{"compound": "OH-terminated α-cristobalite SiO₂(101) with 4.9 single Si-OH groups per nm²", "system": "band of the Si-O stretch of OH bonded to Si (the higher in wavenumber of 2 such; one mode per cell) at the reacting site after the step O-Ru(C5H5)(CO)2* + H2O → O-Ru(OH)(CO)2* + CpH (earlier: RuCpEt(CO)2 binds at O-H and loses Et as C2H6), 1.6 nm² cell", "method": "rev-vdW-DF2", "remark": "the product may have lower forms", "mean length of the stretching bonds [Å]": 1.625}